Task: estimate the PET-OMat-S (machine-learned potential) result for Au3PS4 [I-42m, no. 121].
Answer: atomic volume 21.5 A^3/atom

Q: What does PBEsol+DMFT give for FeBiO4 [I41/a] (at 3 GPa)?
A: The largest persistent d-electron local moment in the paramagnet is 3.152 μB and the largest instantaneous d-shell magnetic moment is 3.415 μB.

Task: estimate the hybrid DFT (HSE06) result for Os4Pd5 [I4/mmm].
Answer: atomic volume 14.4 A^3/atom

Task: estimate the PET-OMAD-S (machine-learned potential) result for GaBAs2 [Cm, no. 8].
Answer: atomic volume 17.8 A^3/atom

Task: estimate the LAK result for K2SiBr6 [I4/m, no. 87].
Answer: heat of formation -1.43 eV atom⁻¹

Task: estimate the r²SCAN+SOC result for Zr2CuAsP [P3m1, no. 156] (external pressure of 2.5 GPa).
Answer: calculated electronic band gap 0.00 eV

Task: estimate the WC result for KAuCl4 [P21/c] (+0.8% uniaxial strain along [010]).
Answer: m_e* 0.92 m_e

Q: What does AM05 give for Pt2P [P4/mmm, no. 123] (remark: doubtful: it includes the strain energy of another functional's geometry)?
A: The heat of formation is -0.24 eV atom⁻¹.

Task: estimate the DFT (PBEsol) result for ordered Cd0.5Hg0.5BeTe2 [I-42m, no. 121].
Answer: m_e* 0.26 m_e

Task: estimate the rev-vdW-DF2 result for H2VO3 [C2/c, no. 15] (spins antiparallel between neighbouring (001) planes).
Answer: magnetic moment per atom 0.00 μ_B/atom

Q: What does DFT (PBEsol) give for Sr2AuAsO6 [C2/m, no. 12] (+1.5% (010) biaxial strain)?
A: The hole conductivity effective mass (directional harmonic mean) is 3.204 m_e, the strain-induced change in total energy is 3.515 meV/atom and the mean biaxial stress (tension positive) is 3.044 GPa.

Task: estimate the HISS result for In2PbC [P63/mmc].
Answer: atomic volume 20.4 A^3/atom

Q: What does MGGAC give for HfSnO4 [P-3m1, no. 164]?
A: The m_e* is 0.47 m_e.

Task: estimate the hybrid DFT (HSE06) result for Pt4CoNi [P4/nmm] (+3% shear strain between [110] and [001]).
Answer: calculated electronic band gap 0.00 eV

Task: estimate the CHGNet 0.3.0 (machine-learned potential) result for ScNi7O12 [Im-3, no. 204] (remark: without LO-TO splitting).
Answer: top zone-centre optical mode 529 cm^-1

Q: What does PBE0 give for disodium disulfide [Cmce, no. 64] (shear strain of +1.5% between the [100] and [010] directions)?
A: The calculated minimum direct band gap is 3.817 eV.